Crystal & Symmetry & Case & Theory & Remark & Result \\
\hline
V$_3$CrMn & C2/c, monoclinic & Re at the Mn position, 1 in 6 & HSE03 & - & DOS near E$_F$ (about ±0.4 eV) 0.602 states/eV per atom \\
W5Mo7 & C2/m & (100) surface, 20.0 Å film & HSE12 & doubtful: it includes the strain energy of another functional's geometry & specific surface energy 3.64 J m-2 \\
Ga$_2$BN$_2$P & Imm2, orthorhombic & (100) surface plane, 8.0 Å film & hybrid DFT (HSE06) & - & ionisation energy 5.88 eV \\
MgPtAgGa & F-43m & Li substituting for Mg, 1 in 8 & PET-OMat-S (machine-learned potential) & - & ΔE$_{sub}$ -0.10 eV \\
ordered Zr$_{0.5}$Ti$_{0.5}$I$_2$ & - & vanadium at the Zr position in a sheet, 1 in 6 & HISS & - & CBM depth below vacuum 3.45 eV \\
InGa$_2$Al$_3$Sb$_6$ & R3, rhombohedral & - & mBJ & - & electron effective mass 0.09 m0 \\
AlB$_4$N$_4$P & Cm, monoclinic & - & DFT-PBEsol & - & mean atomic volume 7.8 A^3/atom \\
ordered Ga$_{0.8}$Al$_{0.2}$P$_{0.6}$Sb$_{0.4}$ & Cm, monoclinic & Ge at the Ga position (site 2 of 4), 1 in 12 & DFT-PBEsol & - & ΔE$_{sub}$ 1.22 eV \\